Simulation summary

Within DFT (r2SCAN), Cu substituting for Hg in MgCdHgTe3 in Cm (1 in 6) is found to have a substitution energy of 0.82 eV.
Au substituting for Ru in WRu12 in Im-3 (1 in 24) was studied in DFT (PBEsol), where its substitution energy equals 0.54 eV.
Within DFT (PBEsol), Br incorporated on the I sublattice (Br_I) (3-fold site) in SrI2-type europium diiodide (1 of 16 replaced) is found to have a substitution energy of -0.45 eV.
In substituting for Sn (6-fold site) in SrSn2Te3 in Pmc21 (1 in 8) was studied in DFT (PBEsol), where its substitution energy equals 0.10 eV.
Within hybrid DFT (HSE06), Y incorporated on the In sublattice (Y_In) in cubic indium germanate in Fd-3m (1 of 8 replaced) (remark: doubtful: it includes the strain energy of another functional's geometry) is found to have a substitution energy of -5.78 eV.
Lu incorporated on the Y sublattice (Lu_Y) (next to 1 Sc, 8 Y and 4 Zn) in tetragonal Y2ScZn in P4mm (1 of 16 replaced) was studied in DFT (PBEsol), where its substitution energy equals 0.03 eV.
Within AM05, Sn incorporated on the Bi sublattice (Sn_Bi) in tetragonal Pt5InBi in P4/mmm (1 of 4 replaced) (remark: doubtful: it includes the strain energy of another functional's geometry) is found to have a substitution energy of -1.11 eV.
Within DFT (r2SCAN), Ge incorporated on the Al sublattice (Ge_Al) (next to 1 As and 3 P) in monoclinic Ga3Al3P5As in P2 (1 of 6 replaced) is found to have a substitution energy of 2.25 eV.
Within hybrid DFT (HSE06), B incorporated on the C sublattice (B_C) (site 1 of 2) in orthorhombic Hf4C3O in Cmmm (1 of 12 replaced) is found to have a substitution energy of 1.03 eV.
In incorporated on the Ge sublattice (In_Ge) in tetragonal Ti2TaGe in P4/mmm (1 of 8 replaced) was studied in DFT (PBEsol), where its substitution energy equals 1.40 eV.
Within DFT (PBEsol), In incorporated on the Au sublattice (In_Au) (8-fold site) in tetragonal MgAu6 in P4/mmm (1 of 24 replaced) is found to have a substitution energy of -0.77 eV.
Within hybrid DFT (HSE06), Ca incorporated on the Sc sublattice (Ca_Sc) in monoclinic ScInGe2O7 in C2 (1 of 4 replaced) is found to have a substitution energy of 4.76 eV.
Sc incorporated on the Hf sublattice (Sc_Hf) (site 1 of 2) in rhombohedral Hf4Zr2C5 in R-3m (1 of 12 replaced) was studied in DFT (r2SCAN) (remark: doubtful), where its substitution energy equals -0.28 eV.
Pb incorporated on the Cr sublattice (Pb_Cr) in C15 NbCr2 in Fd-3m (1 of 16 replaced) was studied in DFT (PBEsol), where its substitution energy equals 1.85 eV.
Within MS-PBEl, In substituting for Ga (site 1 of 3) in Sr2Au3Ga4Sb in C222 (1 in 12) (remark: doubtful: it includes the strain energy of another functional's geometry) is found to have a substitution energy of 0.18 eV.
Ni substituting for Rh in ScHfRhZn in F-43m (1 in 8) was studied in DFT (PBEsol), where its substitution energy equals 0.88 eV.